Calculated properties

Q: What does r²SCAN give for Hg4STe3 (space group P-43m) (-1.5% biaxial strain in the (001) plane)?
A: The strain-induced change in total energy is 1.719 meV/atom and the average in-plane stress (tensile positive) is -0.573 GPa.

Task: estimate the PET-OMat-S (machine-learned potential) result for tetragonal KHg4Bi3 (space group P4/mmm, no. 123) ((001) plane strained biaxially by -4.5%, remaining dimensions unchanged).
Answer: strain-induced change in total energy 33.80 meV/atom and average in-plane stress (tensile positive) -4.038 GPa